Calculated properties

* Cr5 V1 in Cmmm, orthorhombic: r²SCAN density of states N(E) averaged over approximately E_F ± 0.4 eV 0.562 states/eV per atom
* Ca1 Ni3 Si2 in P6/mmm, hexagonal, Sr on the Ca site (Sr_Ca), 1 in 6: HSE06 density of states N(E) averaged over approximately E_F ± 0.4 eV 0.418 states/eV per atom
* Ca1 F2 Sr1 in R-3m, rhombohedral, O on the F site (O_F), 25% O: r²SCAN (remark: doubtful: the average over energy may be far from the value at the Fermi level itself, and can even change the other way) density of states N(E) averaged over approximately E_F ± 0.4 eV 0.248 states/eV per atom
* Sr2PtNi3Ge4 in C222: SG4 density of states N(E) averaged over approximately E_F ± 0.4 eV 0.568 states/eV per atom